DFT-PBEsol run on clean α-Al2O3(0001) surface, band of the Hf-Cl stretch of Cl bonded to Hf (mixed with the motion of the slab's own bonds; 2 modes per cell) at the reacting site after the step HfCl4 → HfCl3* + Cl*, A_cell = 1.4 nm² (remark: not checked against measurements; other bonds also changed, which the equation doesn't show; the product may have lower forms; less sure, as it couples to atoms that were held) finished: infrared intensity (per cell, field normal to the surface) = 20 km/mol
hybrid DFT (HSE06) run on GaN, Nb-on-Ga substitution, charge +1, spin 1/2, about C1 symmetry, nucleus: Ga with 4 N at 1.94 to 1.97 Å, 3.29 Å from the atom with the most spin (remark: the isotropic part lacks core polarization) finished: principal ⁶⁹Ga hyperfine value (smallest in size) = 75.0 MHz, principal ⁶⁹Ga hyperfine value (middle in size) = 75.8 MHz, principal ⁶⁹Ga hyperfine value (largest in size) = 88.3 MHz
DFT (r2SCAN) run on interstitial H in a non-crystalline In-W-Zn mixed oxide (In:W:Zn = 3:1:2 by moles of metal), model 3 (155 atoms/cell) (remark: a learned potential made the glass; not checked against measurements; the RPA puts such levels lower in energy) finished: transition level below conduction band (+1/-1, between each charge's most stable site, counting only the hydride at -1) = -0.65 eV, transition level below conduction band (+1/-1, between each charge's most stable site) = -0.31 eV
PBEsol on r2SCAN geometries run on interstitial Bi in amorphous W50Si20N30, initially placed in the largest voids and relaxed, averaged over sites (remark: the same calculation in r2SCAN missed its lab check; a learned potential made the glass; other atoms move most in some hops; some hops don't start from their lowest state; some hops end in hardly any well; single hops understate the barrier to diffusion) finished: barrier of the easiest single hop = 2.77 eV, solution energy at the easiest hop's saddle (against bulk Bi) = 4.50 eV
LAK on r2SCAN geometries run on amorphous oxide of In and Zn in the atomic ratio 1:2, O atom (bonded to 1 In and 2 Zn; 3.78 Å from the defect) at two interstitial H from a split H2 (charge 0; as one H on metal and a hydroxyl; the metals nearest to either H are Zn at 1.6 Å, Zn at 2.4 Å, Zn at 2.4 Å, Zn at 2.5 Å and In at 2.6 Å) (remark: such values missed their lab check; a learned potential made the glass) finished: quadrupole coupling C_Q of ¹⁷O = 4.27 MHz
DFT (r2SCAN) run on In-Ga-Zn oxide (amorphous, 2:1:3 metal atomic ratio), O atom (bonded to 2 In and 2 Zn at 1.94 to 2.28 Å), pristine, quenched model 6 (remark: such values missed their lab check; a learned potential made the glass) finished: quadrupole coupling C_Q of ¹⁷O = 1.54 MHz, field-gradient asymmetry η = 0.89
ωB97M-V/C-PCM//B3LYP-D4 run on Si-Si bond cleavage in SiH2(SiH3)-SiH3 (a cluster model of silicon) by F⁻ in aqueous solution, 6 additional explicit waters, etchant concentration 1 mol/L, associative mechanism, alternative to the lowest-energy path located (remark: this method missed its lab check; rough, as a constrained structure stands in for a saddle) finished: Gibbs energy barrier at 25 °C (largest rise from the reactants or any minimum reached first) = 101.7 kJ/mol
DFT (r2SCAN) run on amorphous oxide of Ga and Zn in the atomic ratio 1:5, O atom (neighbours Zn at 1.94 Å (which has 4 O), Zn at 1.95 Å (3 O), Zn at 2.00 Å (4 O), Zn at 2.09 Å (5 O); 3.69 Å from the defect) at an O vacancy holding one H (charge 0; as H on metal; the missing O was bonded to 5 Zn; nearest metals Zn at 2.0 Å, Zn at 2.2 Å, Zn at 2.2 Å, Zn at 2.4 Å and Zn at 2.5 Å) (remark: a learned potential made the glass; it may ionize in a larger cell; this form is never the stable one in HSE06) finished: net s spin on the atom (in its PAW sphere) = 0.007 electrons, net p spin on the atom (in its PAW sphere) = 0.047 electrons
r2SCAN+rVV10 on rescaled r2SCAN geometries run on Ti2N in P4_2/mnm, tetragonal, phosphorus trapped by the titanium vacancy, P in a Ti vacancy surrounded by 5 Ti and 1 N, N host atoms displaced from ideal sites, vacancy creation included, P supplied from P2 gas, removed Ti to pure Ti (remark: not checked against measurements) finished: solution energy (without zero-point energy) = 2.04 eV, solution energy (with zero-point energy from r2SCAN) = 2.07 eV
DD-PBE0 on HSE06 geometries run on HfSiO4 in I41/amd, Y on Hf's site next to interstitial H, charge -1, spin 1/2, about C1 symmetry, nucleus: Si with 4 O at 1.62 to 1.65 Å, 1.87 Å from the atom with the most spin (remark: this charge is never the stable one; the isotropic part lacks core polarization) finished: isotropic ²⁹Si hyperfine coupling a = 28.5 MHz, axial ²⁹Si hyperfine coupling b (A∥ = a + 2b) = -1.69 MHz
LAK on r2SCAN geometries run on amorphous oxide of Ga and Zn in the atomic ratio 2:1, O atom (bonded to 2 Ga and 1 Zn; 3.94 Å from the defect) at interstitial H (charge -1; as H on metal; nearest metals Ga at 1.6 Å, Ga at 3.3 Å, Ga at 3.4 Å, Ga at 3.5 Å and Ga at 3.5 Å) (remark: such values missed their lab check; a learned potential made the glass; usually not the lowest form at this charge) finished: quadrupole coupling C_Q of ¹⁷O = 5.35 MHz
DFT (r2SCAN) run on In-Ga-Zn oxide (amorphous, 3:1:2 metal atomic ratio), O atom (bonded to 2 In and 2 Zn; 4.00 Å from the defect) at two interstitial H from a split H2 (charge 0; as one H on metal and a hydroxyl; the metals nearest to either H are Zn at 1.6 Å, Zn at 1.9 Å, Ga at 2.3 Å, Zn at 2.5 Å and In at 2.7 Å) (remark: such values missed their lab check; a learned potential made the glass; includes a lasting rearrangement of the glass) finished: quadrupole coupling C_Q of ¹⁷O = 2.09 MHz, field-gradient asymmetry η = 0.17